r2SCAN+SOC run on BeZnCd4Te6 (Cm) finished: formation energy from the elements = -0.53 eV atom⁻¹
HSE06 run on Cs2CdSnBr6 (#225) finished: formation energy from the elements = -1.39 eV atom⁻¹
r2SCAN+SOC run on Hf8TeSeS2 (Imm2) (remark: doubtful: it includes the strain energy of another functional's geometry) finished: formation energy from the elements = -0.92 eV atom⁻¹
optB86b-vdW run on Mo3SSe4Te (#8) (remark: doubtful: it includes the strain energy of another functional's geometry) finished: formation energy from the elements = -0.66 eV atom⁻¹